First-principles data

- a-InGaZnO4, 13 O atoms (those within 4 Å of the defect) at an O vacancy holding one H (charge +1; as H on metal; the missing O was bonded to 1 In, 1 Ga and 2 Zn; nearest metals Ga at 1.9 Å, Zn at 2.3 Å, Zn at 2.4 Å, In at 2.5 Å and Zn at 3.2 Å): r2SCAN (remark: not checked against measurements; a learned potential made the glass; without the cell's charged background, about 0.2 eV higher per unit of positive charge) mean initial-state O 1s binding-energy shift (relative to the same atoms without the defect) 0.08 eV